Simulation summary

- amorphous In-Zn oxide (In:Zn = 1:5), O atom (bonded to 4 Zn; 2.91 Å from the defect) at an O vacancy holding two H (charge +2; as one H on metal and a hydroxyl; the missing O was bonded to 2 In and 2 Zn; nearest metals Zn at 1.8 Å, In at 2.4 Å, In at 2.4 Å, Zn at 2.8 Å and Zn at 3.6 Å): HSE06 on r2SCAN geometries (remark: such values missed their lab check; a learned potential made the glass) quadrupole coupling C_Q of ¹⁷O -1.87 MHz
- Ta(CH₃)₃Cl₂* → Ta(CH₂)(CH₃)₂Cl₂* + H* on TaSi₂(101̄2), Si-terminated, 3.9 N(CH₃)₂ nm⁻² precoverage, surface cell area 1.53 nm²: harmonic transition-state theory on optB88-vdW//rev-vdW-DF2 (remark: the same calculation in rev-vdW-DF2 missed its lab check on clean surfaces' barriers; the surface itself rearranges; the layer rearranges into a higher form than its reference, and a lower one may exist; getting through the layer probably has a higher barrier; may be too fast, as any rise to the separated fragments isn't counted) log10 of the forward rate constant in s⁻¹ (200 °C) -11.6, log10 of the forward rate constant in s⁻¹ (300 °C) -8.2, log10 of the forward rate constant in s⁻¹ (400 °C) -5.8, log10 of the reaction probability per collision from the gas (300 °C, if the layer doesn't block it) -19.9
- Zr at the Rh(111)‖3C-SiC(111) coincidence interface, SiC being Si-terminated, one impurity atom per 0.75 nm², near-coincidence match of 4:3 surface cells, in-plane rotation 30°, misfit accommodated by straining SiC 0.7% and 0.7%: DFT (PBEsol) (remark: not checked against measurements; an idealized interface, with no sites tried inside the SiC) segregation energy from a substitutional site in bulk Rh (negative if bound) (most stable site) -0.36 eV
- elementary step H₂* → 2 H* on the Al/Rh-terminated (110) surface of RhAl bearing 13.8 preadsorbed H per nm², surface cell area 1.01 nm²: r2SCAN+rVV10//rev-vdW-DF2 (remark: the same calculation in rev-vdW-DF2 missed its lab check on clean surfaces' barriers; getting through the layer probably has a higher barrier; the top lies below the separated reactants or products) activation barrier from the adsorbed reactant -0.05 eV, reverse activation barrier from the separately adsorbed products 0.23 eV, energy of the transition state relative to the gas-phase reactant -0.11 eV
- isolated neutral La–Pb diatomic system, zero of energy at infinitely separated atoms, lowest electronic state obtained: scalar-relativistic CCSD(T) (remark: not checked against measurements; less sure, as one determinant describes the pair poorly) interaction energy (0.8 Å apart) 969.6 eV
- the aqueous cleavage of the Si-N bond of Si(CH3)2(NH2)-NHSiH3 (a cluster model of SiCN) by OH⁻ with N(CH3)4⁺, 3 further explicit waters, etchant at 1 mol/L, its parts already together, associative path: LC-ωPBE-D3(BJ)/SMD//B3LYP-D4 (remark: this method missed its lab check; ωB97M-V's Si-N barriers are far below those from measured etch rates) Gibbs energy barrier at 25 °C (largest rise from the reactants or any minimum reached first) 84.2 kJ/mol, log10 of the Eyring rate per bond in s⁻¹ (25 °C, 1 mol/L of preassociated etchant) -2.0
- C on Si's site near the interface of Al2O3 on 4H-SiC(0001), 0.6 Å into the 4H-SiC from interface 2, the C face, (000-1), of 4H-SiC against Al2O3, at a site bonded to 4 C: HSE06 hybrid DFT (remark: one site in one model) net spin moment (charge state +2) 0.00 μB, length of the C atom's shortest bond, to C (charge state +2) 1.294 Å, intrinsic atomic orbital (IAO) charge of the C atom (charge state +2) 0.10 e
- YF3(010) with one added YF3 unit, reaction YCl2* + F* + HCl(g) → YCl3* + HF(g) at the added Y atom (originally bonded to 6 F), 1.66 nm² cell: rev-vdW-DF2//r2SCAN+rVV10 (remark: not checked against measurements; a state may be metastable) reaction energy of the ligand's uptake 0.30 eV
- gas-phase dissociation Sc(NMe2)3 → Sc(NMe2)2 + NMe2: r2SCAN-D4//ωB97X-D3(BJ) (remark: not checked against measurements) bond dissociation energy at 0 K 3.50 eV
- monoclinic ZrO2 (space group P21/c), Si on Zr's site next to interstitial O, charge -2, at a 3-fold site of O, C1 symmetry, local vibrational mode: the highest of 3, mainly a stretch of O-Si: r2SCAN meta-GGA share of the mode's kinetic energy (on an O 1.63 Å from the defect's Si) 0.65, share of the mode's kinetic energy (on the defect's Si) 0.18, share of the mode's kinetic energy (on an O 1.67 Å from the defect's Si) 0.13
- antiferrodistortive strontium titanate, point defect Ir_Ti, total magnetic moment 1 μB for q = 0 and 0 μB for q = -1: HISS (remark: depends on the cell's size; may include a distortion of the host itself; from an extrapolated curve; such barriers missed their lab check, and real ones can be far lower) classical capture barrier from the configuration-coordinate curves (hole capture at charge -1) 0.62 eV
- amorphous ternary oxide containing indium and gallium in a mole ratio of 2 to 1, Ga atom (bonded to 4 O; to 5 O without the defect; 2.14 Å from the defect) at an O vacancy (charge +2; the missing O was bonded to 1 In and 2 Ga; nearest metals Ga at 2.1 Å, Ga at 2.2 Å, In at 2.3 Å, Ga at 3.2 Å and In at 3.5 Å): r2SCAN meta-GGA (remark: not checked against measurements; a learned potential made the glass; without the cell's charged background, about 0.2 eV higher per unit of positive charge; with the core hole its sign may differ) initial-state Ga 1s binding-energy shift (relative to its element's mean in the defect-free film) 0.67 eV, initial-state Ga 1s binding-energy shift (relative to the same atom without the defect) 0.62 eV
- a shorted capacitor of polar (Pca21) Hf0.5Zr0.5O2 (001) between Ti-ended TiN(111) electrodes, 8 cation planes thick, ordered alloy, rock-salt TiN strained to fit the film, abrupt single-domain model, polarization counted from cubic fluorite, with Sc in place of all the outermost cations and 1/2 O removed for each outermost cation at its top interface, at the top electrode: LDA on r2SCAN+rVV10 geometries (remark: the same calculation in r2SCAN+rVV10 missed its lab check; a band edge may be pinned at the Fermi level; electrons in the film probably pin an interface's barrier; includes any change in the interface's bonding) change in the electron barrier on polarization switching (pointing away from the electrode minus toward it) 1.42 eV
- rhodium silicide (space group No. 62), C hopping between interstitial positions, highest saddle point on the [100] migration path, C adjacent to 3 Rh and 2 Si: r2SCAN meta-GGA shortest C-Rh distance 1.89 Å, shortest C-Si distance 1.94 Å, distance of C from the nearest ideal Rh site 1.48 Å, length of C's hop 1.45 Å
- HfZrO4 (space group Pc), Al on Zr's site next to Ta on Hf's site, polar orthorhombic phase, Hf and Zr in alternate (001) planes, charge +1, spin 1/2, about C1 symmetry, nucleus: Zr with 7 O at 2.04 to 2.48 Å, 2.48 Å from the atom with the most spin: r2SCAN on HSE06 geometries (remark: not checked against measurements; a lower, rearranged state exists) quadrupole coupling eQVzz/h of ⁹¹Zr -36.9 MHz
- oxygen vacancy (V_O) close to the interface between amorphous La₂O₃ and amorphous SiO₂, site in the amorphous SiO₂ film, 4.6 Å off interface 2, CN = 2 (Si): TASK (remark: one site in one model; includes a wider rearrangement of the stack; not converged with the cell's size; the same calculation in HSE06 missed its lab check) effective correlation energy U (charge 0) 5.28 eV